Calculations on the point defect Ag_Ga in zincblende gallium phosphide (space group No. 216) (global-minimum configuration found for each charge state) with DD-r2SCAN (remark: the spin is unsure; not checked against measurements) yield a (0/-1) acceptor level above the valence band of 0.50 eV, a pressure coefficient of the (0/-1) charge transition level with respect to the valence band edge of 0 meV/GPa and a pressure coefficient of EC − ε(0/-1) of -17 meV/GPa. Calculations on a C atom (in a molecule with no bond to the surface; bonded to 3 C and Ru; one of 3 alike) of intact adsorbed (2,4-dimethylpentadienyl)(ethylcyclopentadienyl)ruthenium on amorphous SiO2 with 4.1 OH per nm² (coverage 0.69 per nm²) with r2SCAN ΔSCF on r2SCAN+rVV10 geometries (remark: not checked against measurements; one small patch, and a learned potential made the glass; the surface is metastable, as it has a lower form) yield a core-level C 1s binding-energy shift (relative to C bonded to 3 C and Ru in gaseous Ru(EtCp)(dmpd), a mean over 3 such atoms) of 0.21 eV, an initial-state part of the C 1s shift (relative to C bonded to 3 C and Ru in gaseous Ru(EtCp)(dmpd), a mean over 3 such atoms) of 0.78 eV and a final-state (screening) part of the C 1s shift (relative to C bonded to 3 C and Ru in gaseous Ru(EtCp)(dmpd), a mean over 3 such atoms) of -0.57 eV. Calculations on the reaction BCl2* → BCl* + Cl* (decomposition of an adsorbed fragment; the group's Cl moves to a surface Ge atom that is three or more bonds from its site, and its B atom bonds to a surface Ge atom that is bonded to its site) at neighbouring atoms of two dimers in one row (Ge-BCl2 and Ge-Cl) on otherwise bare Ge(001)-(2×1) (periodic surface cell, 2.56 nm²) with r2SCAN+rVV10 (remark: not checked against measurements; other bonds change too) yield a ΔE_rxn of 0.22 eV. Calculations on the reaction N-H* + Sb(NMe2)3 → N-Sb(NMe2)2* + HNMe2 (first ligand exchange) on β-Si3N4(0001) with 6.0 NH2 and 6.0 NH per nm² (1.50 nm² cell) with r2SCAN+rVV10 yield a zero-point energy correction to the activation energy from the adsorbed state of -0.08 eV, a difference in zero-point energy between the transition state and the separated reactants of -0.08 eV, a ZPE shift of the initial-state adsorption energy (before reaction) of 0.00 eV and a zero-point vibrational contribution to the energy of reaction, from isolated reactants to isolated products of -0.01 eV. Calculations on a single Si adatom on the W(211) surface with r2SCAN+rVV10 (remark: this method missed its lab check on barriers; the program warned about an electronic state; the slab's magnetism may be an artefact) yield an Ea for hopping along the fast-diffusion direction of 0.649 eV, a hopping barrier in the direction with the second-lowest diffusion barrier of 1.862 eV and an activation energy for adatom exchange with a surface atom of 2.464 eV. Calculations on gaseous [LiH]2 (name: lithium hydride dimer) with G0W0@ωB97X-D3(BJ)//ωB97X-D3(BJ) yield a vertical ionization energy from occupied level 1 (counted from the HOMO, degenerate levels as one) of 8.4 eV. With PBE0-D3(BJ)/SMD//B3LYP-D4 with no outer waters, we obtain for the aqueous complexation reaction [V(H₂O)₆]³⁺ + C₂H₃O₂⁻ = [V(C₂H₄O₂)(OH)(H₂O)₄]²⁺ + H₂O (ligand, in any protonation state: acetate) (remark: the same calculation in ωB97M-V/SMD missed its lab check; the method's mean absolute error on like measurements is 10.0 log units) a log10 K_assoc at T = 25 °C of 15.9. With HSE06 hybrid DFT, we obtain for the point defect Be_In in c-indium oxide (charge 0, spin 1/2, on the In site with 6 O at a mean 2.19 Å, about C1 symmetry, nucleus: In with 6 O at 2.14 to 2.28 Å, 2.25 Å from the atom with the most spin) (remark: a lower, rearranged state exists) a NQCC of ¹¹⁵In of 176 MHz, a quadrupole asymmetry parameter of 0.80, a net unpaired spin inside the atomic Voronoi polyhedron of -0.005 electrons, a s contribution to the site's PAW-sphere spin magnetisation of -0.003 electrons and a p-projected spin magnetization within the atom's PAW sphere of -0.005 electrons.